Formula & Space group & Functional & Modulus of rigidity [GPa] & Young modulus [GPa] \\
\hline
Y5Ir2Bi & I4/mcm & r²SCAN & 22 & 58 \\